Simulation summary

TiZr2Se3Te3 (P3m1) by r2SCAN+rVV10 → D_calc 5.826 g/cm³, average distance from each atom to its closest neighbor 2.747 Å, lattice parameter a 3.803 Å, lattice parameter c 19.34 Å, average distance from the Ti site to its 6 nearest neighbors 2.614 Å
V2Fe2PtNi3 (I4mm), in the Mn2Fe2PtNi3 lattice by PET-OMat-S (machine-learned potential) → VRH shear modulus G 73.12 GPa, Hill-averaged Young's modulus 194.0 GPa, elastic constant C11 234.3 GPa, elastic constant C12 126.6 GPa, elastic constant C13 180.6 GPa, elastic constant C33 292.8 GPa